Compound; Symmetry; Method; Result
BaCu; P6_3/mmc; r2SCAN+rVV10; enthalpy of formation 0.0 eV atom⁻¹
(SBr2Cl)(SO3Cl); P-1; r2SCAN+D4; "ρ 2.79 g/cc; energy above the lowest-energy combination of other phases 47 meV/atom"
Ba2PI; R-3m; GGA-PBE; magnetic moment 0.0 Bohr magnetons per atom
KGaSn2S6; P1; r2SCAN+rVV10; enthalpy of formation -0.8 eV atom⁻¹